A sheet of ordered GeS0.5Se0.5 in P2_1/m (4L) was studied in rev-vdW-DF2, where its electron affinity equals 3.8 eV.